Computed values

r2SCAN + one-dimensional multiphonon theory with HSE06 coupling run on ZnTe (F-43m), Sc on Zn's site, net spin 0 μB at charge +1 and 1 μB at charge 0 (remark: other routes probably dominate; depends on where the coupling is taken; such values missed their lab check badly, and real capture can be far faster) finished: electron-capture cross section of the +1 charge state at 300 K, direct multiphonon process = 3.2e-17 cm²
optB86b-vdW on r2SCAN geometries run on orthorhombic nickel monosilicide (Pnma), Sc_Ni (remark: not checked against measurements) finished: heat of solution of scandium (references: bulk Sc and bulk Ni) = 1.88 eV
DFT (r2SCAN) run on amorphous InGaZnO4 with a low mass density of 5.24 g cm⁻³, O atom (neighbours Ga at 1.83 Å (which has 3 O), Ga at 1.86 Å (5 O), Zn at 1.99 Å (5 O); 2.77 Å from the defect) at an O vacancy with one H 2.5 Å away (charge 0; as H on metal; the missing O was bonded to 1 Ga and 2 Zn; the metals nearest to the vacant site are Ga at 1.7 Å, Zn at 1.8 Å, Zn at 2.2 Å, Ga at 3.5 Å and Zn at 3.6 Å) (remark: a learned potential made the glass; this form is never the stable one in HSE06) finished: spin-up minus spin-down s-electron count in the atomic PAW sphere = 0.005 electrons, np↑ − np↓ within the atomic PAW sphere = 0.061 electrons
r2SCAN with a full core hole run on Ga-Zn-O in the amorphous phase (Ga:Zn at. ratio 1:5), O atom (neighbours Zn at 1.92 Å (which has 4 O), Zn at 1.96 Å (4 O), Zn at 1.96 Å (4 O), Zn at 2.00 Å (4 O)), quenched, defect-free, sample ID 7, 1 eV broadening applied, energy calibrant: measured ZnO peak (remark: such values missed their lab check; a learned potential made the glass) finished: O K-edge onset energy (σ = 0.25 Mb) = 532.10 eV, O K-edge absorption centroid position in the 528–548 eV window = 538.82 eV, energy position of peak 1 of 4 in the O K-edge X-ray absorption near-edge structure = 534.8 eV, absorption peak position E_peak at the O K edge (peak 2 of 4) = 537.8 eV, position of the 3rd of 4 oxygen K-edge X-ray absorption peaks = 542.6 eV, X-ray absorption peak energy Ep (O K edge, 4th of 4 peaks) = 544.9 eV